First-principles data

When C2/m Sr2Ru3O10(110) on Fdd2 Ba3P4(100) is calculated with r²SCAN+rVV10, the interface dipole is 2.42 eV.
We ran r²SCAN+rVV10 on R3m GeTe(11-20) deposited on P6_3/mmc SrIn2P2(0001) and found that its interface dipole is 0.09 eV.
We ran r²SCAN+rVV10 on P4/mmm TiAl(101) deposited on R3c BiAlO3(11-20) and found that its interface dipole is 1.11 eV.
When P-62m TaN(11-20) deposited on Fm-3m NiO(100) is calculated with r²SCAN+rVV10, the interface dipole is 0.38 eV.
We ran r²SCAN+rVV10 on SnSe/BiTeI bilayer (remark: unreliable, as it has next to no gap) and found that its interface dipole is -0.012 eV.
When SnS on SnS2 is calculated with r²SCAN+rVV10 (remark: unreliable, as it has next to no gap), the interface dipole is -0.284 eV.
When P4/nmm AgLaOS(001) deposited on I4mm Pb2ZrTiO6(110) [perovskite (100)] is calculated with r²SCAN+rVV10, the interface dipole is 0.70 eV.
We ran r²SCAN+rVV10 on Fm-3m TbTe(100) deposited on P4_12_12 SiO2(001) and found that its interface dipole is -1.36 eV.